Calculated properties

Sc₂Rh₅AlB₂ [No. 127] / r²SCAN / bulk modulus K 210 GPa
W4Si3 [P4/nmm] / r²SCAN / average volume per atom 14 Å³ per atom
Ba₂FeCo₃As₄ [No. 8] / r²SCAN / shear modulus of elasticity 39 GPa / modulus of elasticity 96 GPa
CaRuO4 [P-1] / r²SCAN / maximum on-site magnetic moment 0.80 μB / magnetization 0.00 T / ferromagnetic stabilization energy relative to the lowest competing magnetic order -17 meV per magnetic atom